Simulation summary

Compound  Theory  Remark  Site-to-site spread (SD) of the lowest single-jump barrier, metal-site H to OH, q = -1 [eV]
H interstitial in amorphous In-Ga-Zn-O (In:Ga:Zn = 1:4:1)  HSE06 (relaxed in HSE06)  a learned potential made the glass; not checked against measurements; in r2SCAN it would probably ionise first at some sites; a larger cell would probably lower r2SCAN's barrier at some sites  0.38